Simulation summary

Crystal & Symmetry & Theory & Elastic modulus c44 [GPa] & Elastic modulus c55 [GPa] & Elastic modulus c66 [GPa] \\
\hline
Sr2La2O5 & Cmce, #64 & DFT (r2SCAN) & 61.9 & 52.1 & 18.8 \\